Q: What does PBEsol (partly with r2SCAN force constants) + T-matrix and Boltzmann transport give for Zr_Si in β-Si3N4 (neutral, averaged over directions) (remark: the same calculation in r2SCAN missed its lab check; may not be converged in the phonon mesh; rough, as it's largely extrapolated to long waves; this method makes the pure crystal's conductivity far too high)?
A: The κ_lat(300 K) at a defect concentration of 1×10²¹ cm⁻³ is 19.9 W/m·K.

Task: estimate the r2SCAN+rVV10 result for Pca2₁ ZrO2 with 12.5% Dy on cation sites, compensated by vacancies on 3.12% of O sites (stress-free, one quasi-random Zr28Dy4O62 cell) (remark: a more distorted form of the stress-free polar phase is lower).
Answer: mean Dy charge state from Bader partitioning, positive for electron loss 2.21 e, mean Zr charge state from Bader partitioning, positive for electron loss 2.68 e and mean O charge state from Bader partitioning, positive for electron loss -1.35 e